{"compound": "NaLi2Ti8Ga7Al2", "space_group": "P4/nmm, #129", "method": "r2SCAN+rVV10", "total magnetic moment per atom [μ_B/atom]": 0.00}
{"compound": "Rb3Mg2ZnAs3", "space_group": "Pmmn, #59", "system": "(001) surface plane", "method": "r2SCAN+D3", "semilocal ionization energy [eV]": 1.53, "electron affinity Eea calculated with a semilocal XC functional [eV]": 0.16}
{"compound": "TiO2", "space_group": "C2/m", "experimental value": "TiO2 (phase not stated): formation enthalpy -944.7 kJ/mol (298 K)", "method": "r2SCAN meta-GGA", "formation energy from the elements [eV atom⁻¹]": -3.25}
{"compound": "MoOsC", "space_group": "Pnnm, #58", "system": "Cu at infinite dilution", "method": "r2SCAN meta-GGA", "enthalpy of solution of Cu [eV]": 2.22, "dissolution energy of copper at saturation [eV]": 2.22, "V(cell with one Cu solute) − V(pristine cell) [Å^3]": -1.5, "change in heat of solution ΔH_sol on going from the elemental reference to saturation [eV]": 0.00}
{"compound": "Ca12Hf5GeO24", "space_group": "P2/m", "system": "(110) surface", "method": "r2SCAN meta-GGA", "surface energy γ [J/m^2]": 1.17}
{"compound": "CaTbAlTe4", "space_group": "Pnma, #62", "method": "HSE06 hybrid DFT", "remark": "4f levels left out", "calculated Eg^dir [eV]": 2.02, "calculated band-gap energy (incl. SOC) [eV]": 1.78}
{"compound": "Lu3Y4Pd4", "space_group": "P4/mbm, #127", "system": "hydrogen interstitial defect", "method": "r2SCAN meta-GGA", "E_bind (single H interstitial) [eV]": 1.04, "change in cell volume induced by one extra hydrogen atom [Å^3]": 1.3, "change in total magnetization of the cell upon insertion of one H atom [Bohr magnetons]": -1.49}
{"compound": "L12 LuPt3", "space_group": "Pm-3m, #221", "system": "neutral missing platinum atom", "method": "r2SCAN with the RPA's correction", "RPA-corrected E_f(V_Pt) [eV]": 1.98}
{"compound": "HfTaO3N", "space_group": "P21", "method": "HSE06 hybrid DFT", "total magnetic moment per atom [μ_B/atom]": 0.00}
{"compound": "RbNa2Al3Ti6N12", "space_group": "P-3m1, #164", "method": "r2SCAN+rVV10", "formation energy from the elements [eV atom⁻¹]": -1.48}
{"compound": "LiCo34BO36", "space_group": "Pm, #6", "method": "r2SCAN+U", "mass per unit volume [g/cm^3]": 5.14, "signed distance to the hull of all other phases (positive above) [meV atom⁻¹]": 19}
{"compound": "half-Heusler PrNiBi", "method": "r2SCAN+rVV10", "remark": "4f moments left out", "total magnetic moment per atom [μ_B/atom]": 0.00}
{"compound": "MgZnPtO4", "space_group": "Imma, #74", "method": "HSE06 hybrid DFT", "average volume per atom [Å3/atom]": 11.0}
{"compound": "SrZrO3", "space_group": "Pnma", "system": "(100) surface", "method": "r2SCAN meta-GGA", "molecular H2 adsorption energy (DFT, r2SCAN) [eV]": -0.12}
{"compound": "La2CuNbO6", "space_group": "P21/c, #14", "system": "(010) surface plane", "method": "r2SCAN meta-GGA", "surface energy γ [J/m^2]": 0.73}
{"compound": "Sr2CaMoO6", "space_group": "P21/c", "system": "(11-2) surface", "method": "r2SCAN meta-GGA", "surface energy γ [J/m^2]": 1.03}
{"compound": "hexagonal yttrium manganite", "space_group": "P63cm, #185", "method": "r2SCAN+U", "bulk elastic modulus [GPa]": 165}
{"compound": "LiLa2CuO2Te2", "space_group": "P-4m2, #115", "method": "r2SCAN meta-GGA", "formation energy from the elements [eV atom⁻¹]": -2.30}
{"compound": "YThO3I", "space_group": "P4/nmm, #129", "method": "r2SCAN+rVV10", "self-trapping energy for holes [eV]": 0.39, "ε_STH − ε_VBM [eV]": 0.99}
{"compound": "Nd3MgAlS7", "space_group": "P63, #173", "system": "(20-21) surface plane, differently terminated", "method": "r2SCAN meta-GGA", "surface energy γ [J/m^2]": 0.78}
{"compound": "Ni3Ga2Al", "space_group": "P-6m2, #187", "system": "(0001) surface plane", "method": "r2SCAN meta-GGA", "r²SCAN ΔE_ads(H) [eV]": -0.81}
{"compound": "Tl6Cd2Br3Cl7", "space_group": "Cm, #8", "system": "(010) surface plane", "method": "r2SCAN+rVV10", "VBM depth below vacuum [eV]": 6.28}
{"compound": "GaSiTe", "space_group": "P-3m1, #164", "method": "r2SCAN+D4", "calculated Eg [eV]": 0.76}
{"compound": "orthorhombic germanium monosulfide", "space_group": "Pnma, #62", "method": "r2SCAN+rVV10", "G-modulus [GPa]": 24, "E [GPa]": 56}
{"compound": "ThMgSbN", "space_group": "R-3m, #166", "method": "r2SCAN meta-GGA", "average volume per atom [Å3/atom]": 23.0}
{"compound": "Sr2PdO3", "space_group": "Immm, #71", "experimental value": "density 6.06 g/cm³ (X-ray density, X-ray powder diffraction)", "method": "r2SCAN+rVV10", "mass per unit volume [g/cm^3]": 6.13, "signed distance to the hull of all other phases (positive above) [meV atom⁻¹]": -39, "cohesive energy [eV atom⁻¹]": 5.15}
{"compound": "cubic tricopper arsenide", "system": "(110) surface plane", "method": "r2SCAN meta-GGA", "work function Φ [eV]": 4.53}
{"compound": "SbO(AsO4)", "space_group": "P212121, #19", "method": "r2SCAN+D4", "bulk elastic modulus [GPa]": 66}
{"compound": "Ca15LaHf15AsO48", "space_group": "P1", "method": "HSE06 hybrid DFT", "calculated Eg [eV]": 4.34}
{"compound": "MoTeO6", "space_group": "P21/c, #14", "method": "r2SCAN+U", "formation energy from the elements [eV atom⁻¹]": -1.46}
{"compound": "NdNiGe", "space_group": "Pnma, #62", "system": "(101) surface plane", "method": "r2SCAN meta-GGA", "molecular CH4 adsorption energy (DFT, r2SCAN) [eV]": -0.20}
{"compound": "Ti25Pd27Sn26", "space_group": "R3", "system": "neutral Ti vacancy", "method": "r2SCAN meta-GGA", "vacancy-induced change in total magnetic moment [Bohr magnetons]": 0.51}